First-principles data

When the (110) WGe surface (P2_13) is calculated with r²SCAN, the work function is 4.69 eV.

We ran r²SCAN+rVV10 on Pd5Bi2Te2 (P-6m2) and found that its volume is 21.0 Å³ per atom.

We ran r²SCAN-L on Ru2NbGe (I4/mmm) and found that its density is 10.26 g/cm³ and its states at Fermi level is 0.43 per eV per atom.

We ran a hydrogen-like model (on r²SCAN's band mass) on a hydrogen interstitial defect (H_i) in ScAl3C3 (Pnma) (remark: a hydrogen-like estimate) and found that its defect's donor level, below the conduction-band bottom is 0.01 eV and its defect's deepest level, from the nearer band edge is 0.01 eV.

When Ti2W (P-3m1) (no spin) is calculated with r²SCAN, the volume is 16.3 Å³ per atom.

We ran r²SCAN on ZrTiZn4 (F-43m) and found that its largest atomic moment is 1.36 μB, its magnetisation is 0.31 T, its size of the spin polarisation at Fermi level is 21 % and its lead of parallel spins over the best other order is 48 meV per magnetic atom.

When Mn3Fe8Si5 (Pm-3m) is calculated with r²SCAN, the volume is 10.6 Å³ per atom.

When chalcopyrite MgSnAs2 is calculated with a fit to the RPA's screening (on r²SCAN's bands), the inverse range of the screening is 1.13 Å⁻¹.

When YSn2O3Cl (P4/nmm) is calculated with r²SCAN+rVV10, the shear modulus is 35 GPa and the Young's modulus is 85 GPa.

We ran r²SCAN+rVV10, with faces that a learned potential relaxed and DFT didn't on K2Ca4AuSnSb2 (I4/mmm) and found that its formation energy of a 5 nm particle, from slabs that a learned potential relaxed and DFT didn't is -0.735 eV per atom.

We ran r²SCAN with spin-orbit coupling on CsLi4AlAs2S (Ibam) and found that its spin splitting at the valence edge in r2SCAN is 0.000 meV, its linear coefficient of the valence edge's spin splitting in r2SCAN is 0.00 eV Å, its share of Rashba's pattern in the valence edge's spins in r2SCAN is 0.00 %, its spin splitting at the conduction edge in r2SCAN is 0.000 meV and its linear coefficient of the conduction edge's spin splitting in r2SCAN is 0.00 eV Å.

We ran r²SCAN on the (110) Ca3Sc8ThO16 surface (Pmn2_1) and found that its surface energy is 1.20 J/m².

We ran r²SCAN on NiGe2 (Cmcm) and found that its energy of formation is 0.07 eV per atom.

We ran r²SCAN+rVV10 on the (111) BaSnAs2 surface (I4/mcm) and found that its surface energy is 0.68 J/m².

We ran r²SCAN on NiCu4Sb2 (R-3m) and found that its net moment is 0.00 μB per atom.

When YAg2SnTe4 (R-3m) is calculated with r²SCAN, the energy of formation is -0.61 eV per atom.

When NaIn5Se4S4 (F-43m) is calculated with r²SCAN+rVV10, the net moment is 0.00 μB per atom.

When Nb2C (Pbcn) is calculated with r²SCAN, the shear modulus is 118 GPa and the Young's modulus is 306 GPa.

We ran r²SCAN+rVV10 on CaY2Th4Se12 (P-31m) and found that its calculated band gap is 2.53 eV.

When ilmenite-type MnGeO3 (R-3) is calculated with HSE06, the net moment is 0.00 μB per atom.

When ScAlO3 (Pnma) is calculated with HSE06 (remark: without LO-TO splitting), the top optical phonon is 821 cm⁻¹.

We ran r²SCAN on Hf6Zr2Si7S3 (Cmcm) and found that its volume is 17.1 Å³ per atom.

We ran r²SCAN on the (111) Ca3CdF8 surface (Pm-3m) and found that its surface energy is 0.49 J/m².

When the (10-13) NiAg2Sn3 surface (P6_3/mmc) (no spin) is calculated with r²SCAN+rVV10, the surface energy is 0.92 J/m².